* K3AuGe4 [Pmmn, No. 59]: r2SCAN with spin–orbit coupling (remark: The undoped crystal's own electrons and holes change the coefficient by 10 μV/K or more up to 10¹⁸ per cm³ at 900 K, and the second set's often at heavier doping and lower temperature too. Those values hang on the gap, and on giving electrons and holes the same relaxation time. r2SCAN usually makes a gap too narrow. HSE06 gives these bands a gap of 1.13 eV) intrinsic conductivity normalised by the relaxation time τ at 600 K 0.0024 ×10¹⁸ per Ω m s, intrinsic conductivity normalised by the relaxation time τ at 900 K 0.075 ×10¹⁸ per Ω m s